First-principles data

K<sub>3</sub>AgO in #221
functional: r2SCAN+rVV10
density: 2.77 g cm⁻³
decomposition energy ΔE<sub>d</sub> (compound minus competing phases): 94 meV per atom
cohesive energy of the solid: 2.39 eV/atom

K1 Mn1 O2 in C2/m, no. 12
functional: r2SCAN+U
density: 3.99 g cm⁻³
decomposition energy ΔE<sub>d</sub> (compound minus competing phases): 25 meV per atom

WNiIr in #40
functional: DFT-r2SCAN
density: 17.86 g cm⁻³
cohesive energy of the solid: 6.77 eV/atom
D(E<sub>F</sub>): 0.74 per eV per atom

CsAu<sub>3</sub>Se<sub>2</sub> in #164
functional: DFT-PBE
density: 7.05 g cm⁻³
decomposition energy ΔE<sub>d</sub> (compound minus competing phases): -39 meV per atom
cohesive energy of the solid: 3.01 eV/atom

SrHfP<sub>2</sub> in #166
functional: r2SCAN+rVV10
density: 6.05 g cm⁻³
cohesive energy of the solid: 5.34 eV/atom
D(E<sub>F</sub>): 0.098 per eV per atom

Rb5AgSe3 in Cmc21
functional: DFT-r2SCAN
density: 3.28 g cm⁻³
decomposition energy ΔE<sub>d</sub> (compound minus competing phases): 34 meV per atom
cohesive energy of the solid: 2.67 eV/atom

CsMnVO<sub>4</sub> in #173
functional: r2SCAN+U
density: 3.73 g cm⁻³
decomposition energy ΔE<sub>d</sub> (compound minus competing phases): -39 meV per atom

Ra2LuBiO6 in Fm-3m
functional: DFT-r2SCAN
density: 9.68 g cm⁻³
decomposition energy ΔE<sub>d</sub> (compound minus competing phases): -116 meV per atom
cohesive energy of the solid: 5.27 eV/atom

zirconium monosulfide in #129
functional: DFT-PBE
density: 5.69 g cm⁻³
decomposition energy ΔE<sub>d</sub> (compound minus competing phases): 183 meV per atom
cohesive energy of the solid: 6.11 eV/atom
D(E<sub>F</sub>): 0.72 per eV per atom

lead metasilicate in #221
functional: DFT-r2SCAN
density: 9.21 g cm⁻³
decomposition energy ΔE<sub>d</sub> (compound minus competing phases): 412 meV per atom
cohesive energy of the solid: 5.16 eV/atom
measured: PbSiO3 (P2/c): density = 6.49 g/cm³ (crystalline)

TiMoTe4 in Pmma
functional: r2SCAN+rVV10
density: 6.97 g cm⁻³
decomposition energy ΔE<sub>d</sub> (compound minus competing phases): 112 meV per atom
cohesive energy of the solid: 3.95 eV/atom
D(E<sub>F</sub>): 0.52 per eV per atom

F6 Fe1 Ga1 in R-3, no. 148
functional: DFT-r2SCAN
density: 4.12 g cm⁻³
decomposition energy ΔE<sub>d</sub> (compound minus competing phases): 13 meV per atom
cohesive energy of the solid: 4.35 eV/atom

scandium aluminate in #194
functional: r2SCAN+U
density: 3.85 g cm⁻³
measured: ScAlO3 (perovskite, Pnma): density = 4.28 g/cm³

Li<sub>2</sub>NiH<sub>7</sub> in #225
functional: DFT-r2SCAN
density: 2.13 g cm⁻³
decomposition energy ΔE<sub>d</sub> (compound minus competing phases): 217 meV per atom
cohesive energy of the solid: 2.44 eV/atom
D(E<sub>F</sub>): 0.11 per eV per atom

Ta3SiB4 in Pmmm
functional: DFT-PBE
density: 11.88 g cm⁻³
decomposition energy ΔE<sub>d</sub> (compound minus competing phases): 145 meV per atom
cohesive energy of the solid: 7.28 eV/atom
D(E<sub>F</sub>): 0.41 per eV per atom

CuAs<sub>2</sub>O<sub>3</sub>Cl in #183
functional: r2SCAN+rVV10
density: 4.52 g cm⁻³
cohesive energy of the solid: 3.89 eV/atom

CsTlF<sub>3</sub> in #225
functional: DFT-r2SCAN
density: 5.96 g cm⁻³
decomposition energy ΔE<sub>d</sub> (compound minus competing phases): -15 meV per atom
cohesive energy of the solid: 3.52 eV/atom

BaIn<sub>2</sub>SiS<sub>6</sub> in #9
functional: r2SCAN+rVV10
density: 3.91 g cm⁻³
cohesive energy of the solid: 4.22 eV/atom

lithium magnesium orthosilicate in #7
functional: DFT-r2SCAN
density: 2.64 g cm⁻³
decomposition energy ΔE<sub>d</sub> (compound minus competing phases): -24 meV per atom
cohesive energy of the solid: 5.43 eV/atom

Mn2SnO6 in P42/mnm
functional: r2SCAN+rVV10
density: 5.95 g cm⁻³
cohesive energy of the solid: 5.04 eV/atom

Au4Al in P4/mcc
functional: DFT-r2SCAN
density: 15.39 g cm⁻³
decomposition energy ΔE<sub>d</sub> (compound minus competing phases): 78 meV per atom
cohesive energy of the solid: 3.59 eV/atom
D(E<sub>F</sub>): 0.23 per eV per atom
measured: Au4Al (cubic): density = 16.38 g/cm³ (X-ray density from lattice constant)

CsCl-type cesium bromide
functional: r2SCAN+rVV10
density: 4.57 g cm⁻³
cohesive energy of the solid: 3.19 eV/atom
measured: density = 4.456 g/cm³ (single crystal, 298 K), cohesive energy = 143.4 kcal/mol (298 K)

RbLaRu<sub>2</sub>O<sub>7</sub> in #123
functional: DFT-r2SCAN
density: 5.67 g cm⁻³
cohesive energy of the solid: 5.23 eV/atom

Cs<sub>4</sub>FeO<sub>2</sub>I<sub>2</sub> in #71
functional: r2SCAN+rVV10
density: 4.02 g cm⁻³
decomposition energy ΔE<sub>d</sub> (compound minus competing phases): 121 meV per atom
cohesive energy of the solid: 3.37 eV/atom